{"formula": "RhIn2", "sg": "Fm-3m, #225", "xc": "GGA-PBEsol", "lowest zone-center optical phonon frequency (negative if imaginary) [cm-1]": 144.6}
{"formula": "Zr3Cu", "sg": "Pm-3m, #221", "xc": "r²SCAN", "computed electronic band gap [eV]": 0.00}
{"formula": "Ti3Se2Te4", "sg": "P-6m2, #187", "xc": "rVV10", "formation energy per atom [eV per atom]": -0.65}
{"formula": "Ba2Cu2BiSb", "sg": "P-4m2, #115", "xc": "HSE06", "formation energy per atom [eV per atom]": -0.57}